Computed values

gas-phase proton-transfer reaction Ta(OH)Br4 + H2O → Ta(OH)2Br3 + HBr
functional: ωB97X-D3(BJ)
molar reaction entropy Δ_rS at T = 298 K and p = 1 bar: -8.2 J/(mol K)
zero-point vibrational energy contribution to the heat of reaction: -5.9 kJ/mol

gas-phase reaction Hf(CH3O)(MeCp)2(CH3) + SiH(NH2)3 → HfH(MeCp)2(CH3) + Si(NH2)3(OCH3), second reactant: a molecular model of a hydride on nitride; surface modeled: silicon nitride
functional: ωB97X-D3(BJ)
molar reaction entropy Δ_rS at T = 298 K and p = 1 bar: 13.5 J/(mol K)
zero-point vibrational energy contribution to the heat of reaction: -3.0 kJ/mol

gas-phase reaction Rh(C5H4CH3)(C6H8) + CH3OH → Rh(CH3O)(C6H8) + C5H5CH3, MeCpH: 1-methylcyclopentadiene, chd: 1,3-cyclohexadiene
functional: ωB97X-D3(BJ)
molar reaction entropy Δ_rS at T = 298 K and p = 1 bar: 31.2 J/(mol K)
zero-point vibrational energy contribution to the heat of reaction: -3.4 kJ/mol

the gas-phase abstraction GeH4 + Br → GeH3 + HBr
functional: ωB97X-D3(BJ)
molar reaction entropy Δ_rS at T = 298 K and p = 1 bar: 36.1 J/(mol K)
zero-point vibrational energy contribution to the heat of reaction: -9.3 kJ/mol

gas-phase proton-transfer reaction SiH2I2 + H2O2 → SiH2IOOH + HI
functional: ωB97X-D3(BJ)
molar reaction entropy Δ_rS at T = 298 K and p = 1 bar: -8.7 J/(mol K)
zero-point vibrational energy contribution to the heat of reaction: -10.6 kJ/mol

CoH(PF3)3 + CH3CH2I → CoH(C2H5)I(PF3)3 (gas phase, oxidative addition)
functional: ωB97X-D3(BJ)
remark: a species has a lower, rearranged form; the path may end in a higher isomer of the product; a species is a high-lying singlet, not what would really form
molar reaction entropy Δ_rS at T = 298 K and p = 1 bar: -212.8 J/(mol K)
zero-point vibrational energy contribution to the heat of reaction: 9.3 kJ/mol

the gas-phase silylation Al(CH3)2Cl + Si2Cl6 → Al(SiCl3)(CH3)Cl + SiCl3CH3
functional: ωB97X-D3(BJ)
molar reaction entropy Δ_rS at T = 298 K and p = 1 bar: 13.8 J/(mol K)
zero-point vibrational energy contribution to the heat of reaction: 3.7 kJ/mol

gas-phase ligand exchange between WH3F3 and AlH3 to form WH4F2 and AlH2F
functional: ωB97X-D3(BJ)
molar reaction entropy Δ_rS at T = 298 K and p = 1 bar: 5.7 J/(mol K)
zero-point vibrational energy contribution to the heat of reaction: 9.8 kJ/mol